| crystal | space group | system | functional | result |
|---|---|---|---|---|
| Cr2NiPt5 | I4/mmm | - | PET-OMat-S (machine-learned potential) | V/N 14.4 Å3/atom |
| Au4ScSn | F-43m | lattice fixed to that of ScCu4Sn | DFT (LDA) | N(E) within ~0.2 eV of E_F 0.572 states/eV per atom |
| Tl2FeSnTe4 | I-42m | - | DFT (r2SCAN) | calculated density 6.918 g/cm^3; average nearest-neighbor distance 2.902 Å; unit-cell parameter a 8.609 Å; lattice constant c 7.084 Å; ⟨d⟩ from the Fe site to its 4 NNs 2.667 Å |
| Al2CaTe4 | I422 | (110) plane strained biaxially by +1% | AM05 | calculated bandgap 1.40 eV |